Calculated properties

Hf1 O8 Si1 Sn2 (Cmm2), -1.5% uniaxial strain along [010]
functional: r2SCAN+rVV10
harmonic average of the effective mass of holes over crystal directions: 1.663 m0

Br4 Si1 (P21/c), at 1 GPa
functional: PBEsol+D3(BJ)
harmonic average of the effective mass of holes over crystal directions: 3.025 m0

α-GaPO4 (P3121)
functional: PBE+D3(BJ)
remark: doubtful
harmonic average of the effective mass of holes over crystal directions: 6.832 m0

Al3 As2 Sb1 (P3m1)
functional: RPBE
harmonic average of the effective mass of holes over crystal directions: 0.215 m0
shear modulus (VRH average): 35.74 GPa
isotropic Young's modulus in the Voigt–Reuss–Hill (VRH) scheme: 88.52 GPa
C11: 109.2 GPa
C12: 32.11 GPa

Ge1 Na2 O3 (Cmc21)
functional: DFT (PBEsol)
harmonic average of the effective mass of holes over crystal directions: 3.308 m0

CaMg2PBi (P3m1), +1.2% biaxial strain in the (11-20) plane
functional: DFT (PBEsol)
harmonic average of the effective mass of holes over crystal directions: 0.190 m0
strain energy: 1.853 meV per atom
average in-plane stress (tensile positive): 0.999 GPa

zinc-blende ZnS (F-43m)
functional: DFT (PBE)
harmonic average of the effective mass of holes over crystal directions: 0.365 m0
observed: hole mass = 0.59 m_e (zincblende, 300 K)

Al2 As1 P1 (R3m)
functional: DFT (PBE)
harmonic average of the effective mass of holes over crystal directions: 0.318 m0

Ge1 O2 Sn1 (Cmc21)
functional: DFT-LDA
harmonic average of the effective mass of holes over crystal directions: 0.987 m0

Al1 In2 N4 Y1 (I-42m)
functional: DFT (PBE)
remark: doubtful
harmonic average of the effective mass of holes over crystal directions: 1.735 m0

Cd3 Mg3 S8 Zn2 (Pm)
functional: DFT (PBEsol)
harmonic average of the effective mass of holes over crystal directions: 0.495 m0

Ca1 Cd2 Mg2 S6 Zn1 (Cm)
functional: r2SCAN+D3(BJ)-ATM
remark: doubtful
harmonic average of the effective mass of holes over crystal directions: 0.806 m0

smithsonite (ZnCO3) (R-3c), +1.5% biaxial strain in the (0001) plane, other dimensions held
functional: GLLB-SC
harmonic average of the effective mass of holes over crystal directions: 1.751 m0

S8 Sn3 Ti1 (R-3m)
functional: DFT (PBEsol)
harmonic average of the effective mass of holes over crystal directions: 0.935 m0

In1 N3 Sc1 Y1 (P-3m1)
functional: DFT (PBE)
harmonic average of the effective mass of holes over crystal directions: 0.439 m0

O6 Sn1 Sr2 Zr1 (I4/m), -1% biaxial strain in the (110) plane
functional: DFT (PBEsol)
remark: doubtful
harmonic average of the effective mass of holes over crystal directions: 2.262 m0